Simulation summary

According to GGA-PBEsol, ordered Mg0.25Zn0.75Po [P-43m, #215] has an arithmetic mean of the Voigt and Reuss shear moduli of 14.40 GPa, a VRH Young's modulus of 38.45 GPa, an elastic stiffness coefficient c11 of 51.59 GPa, an elastic stiffness coefficient c12 of 32.52 GPa, an elastic stiffness coefficient c44 of 18.99 GPa and a VRH Poisson's ratio of 0.335.